Computed values

With HSE06 ΔSCF on r²SCAN+rVV10 geometries, we obtain for a Xe atom (no bond to the surface) of reacted XeF2 (split into Xe (with no bond to the surface), F (with no bond to the surface) and F (on Si)) on (0001) surface of β-Si3N4 with NH2 and NH coverages of 6.0 and 6.0 nm⁻² (adsorption density 0.67 nm⁻²) (remark: not checked against measurements; other products may be lower) a Xe 3d5/2 BE shift from Xe with 2 bonded F neighbors in XeF2 vapor of -5.59 eV.
Calculations on a Xe atom (in FXe; bonded to F, and to O of the surface) of reacted XeF2 (split into FXe (on O) and F (on Si)) on dehydrated amorphous SiO2 with strained, exposed Si sites and 1.4 free OH/nm² (adsorption density 0.69 nm⁻²) with PBEsol ΔSCF on r²SCAN+rVV10 geometries (remark: not checked against measurements; one small patch, and a learned potential made the glass; the surface is metastable, as it has a lower form; other products may be lower; less sure, as electrons probably drifted into a level that the hole pulls down) yield a Xe 3d5/2 BE shift from Xe with 2 bonded F neighbors in XeF2 vapor of -1.30 eV.
With RPBE ΔSCF on r²SCAN+rVV10 geometries, we obtain for a Xe atom (no bond to the surface) of reacted XeF2 (split into Xe (with no bond to the surface) and 2 × F (on Ti)) on TiN(111), with a full layer of O in the places of the next N, and H on one O in three (coverage 1.08 per nm²) (remark: not checked against measurements; an idealized termination; other products may be lower; the hole is probably overscreened in this small cell) a ΔEB(Xe 3d5/2) relative to Xe bound to 2 F in XeF2(g), with the adsorbate-free work function φ added to the Fermi-referenced EB of -4.63 eV.
Calculations on a Xe atom (no bond to the surface) of reacted XeF2 (split into Xe (with no bond to the surface), F (on Si) and F (on Ge)) on Si0.5Ge0.5(100)-(2×1), with one H on each dimer atom (coverage 0.82 per nm²) with PBEsol ΔSCF on r²SCAN+rVV10 geometries (remark: not checked against measurements; one random arrangement of the alloy; other products may be lower) yield a Xe 3d5/2 BE shift from Xe with 2 bonded F neighbors in XeF2 vapor of -4.45 eV.
Calculations on a Xe atom (no bond to the surface) of reacted XeF2 (split into Xe (with no bond to the surface) and 2 × F (on Cu)) on clean Cu(111) surface (adsorption density 1.14 nm⁻²) with RPBE ΔSCF on r²SCAN+rVV10 geometries (remark: not checked against measurements; other products may be lower) yield a ΔEB(Xe 3d5/2) relative to Xe bound to 2 F in XeF2(g), with the adsorbate-free work function φ added to the Fermi-referenced EB of -4.75 eV.
With r²SCAN ΔSCF on r²SCAN+rVV10 geometries, we obtain for a Xe atom (no bond to the surface) of reacted XeF2 (split into Xe (with no bond to the surface) and 2 × F (on Al)) on Al2O3 (amorphous, 7.2 surface OH per nm²) (adsorption density 0.90 nm⁻²) (remark: not checked against measurements; one small patch, and a learned potential made the glass; the surface is metastable, as it has a lower form; other products may be lower) a Xe 3d5/2 BE shift from Xe with 2 bonded F neighbors in XeF2 vapor of -3.90 eV, an initial-state contribution to the Xe 3d5/2 core-level shift relative to Xe bonded to 2 F in gas-phase XeF2 of -3.10 eV and a screening term in ΔEB(Xe 3d5/2) relative to Xe bound to 2 F in XeF2(g) of -0.80 eV.
With HSE06 ΔSCF on r²SCAN+rVV10 geometries, we obtain for a Xe atom (no bond to the surface) of reacted XeF2 (split into Xe (with no bond to the surface) and 2 × F (on Hf)) on HfO2 (amorphous, 6.7 surface OH per nm²) (adsorption density 0.84 nm⁻²) (remark: not checked against measurements; one small patch, and a learned potential made the glass; other products may be lower) a Xe 3d5/2 BE shift from Xe with 2 bonded F neighbors in XeF2 vapor of -5.23 eV.
Calculations on a Xe atom (bonded to Ir of the surface) of reacted XeF2 (split into Xe (on Ir) and 2 × F (on Ir)) on clean Ir(111) surface (adsorption density 0.98 nm⁻²) with PBEsol ΔSCF on r²SCAN+rVV10 geometries (remark: not checked against measurements; other products may be lower) yield a ΔEB(Xe 3d5/2) relative to Xe bound to 2 F in XeF2(g), with the adsorbate-free work function φ added to the Fermi-referenced EB of -4.80 eV.
With RPBE ΔSCF on r²SCAN+rVV10 geometries, we obtain for a Xe atom (no bond to the surface) of reacted XeF2 (split into Xe (with no bond to the surface) and 2 × F (on Co)) on clean Co(0001) surface (adsorption density 1.19 nm⁻²) (remark: not checked against measurements; other products may be lower) a ΔEB(Xe 3d5/2) relative to Xe bound to 2 F in XeF2(g), with the adsorbate-free work function φ added to the Fermi-referenced EB of -4.59 eV.
With r²SCAN ΔSCF on r²SCAN+rVV10 geometries, we obtain for a Xe atom (bonded to Zr of the surface) of reacted XeF2 (split into Xe (on Zr) and 2 × F (on Zr)) on bare monoclinic ZrO2(-111) (coverage 0.75 per nm²) (remark: not checked against measurements; other products may be lower) a Xe 3d5/2 BE shift from Xe with 2 bonded F neighbors in XeF2 vapor of -3.90 eV, an initial-state contribution to the Xe 3d5/2 core-level shift relative to Xe bonded to 2 F in gas-phase XeF2 of -2.72 eV and a screening term in ΔEB(Xe 3d5/2) relative to Xe bound to 2 F in XeF2(g) of -1.18 eV.